formula & theory & remark & reaction threshold energy from thermochemistry at 0 K [eV] \\
\hline
process V(O)H$_{3}$(g) + e⁻ → VH$_{3}$(g) + O⁺(g) + 2e⁻ & PBE0-D3(BJ)//ωB97X-D3(BJ) & not checked against measurements & 19.68 \\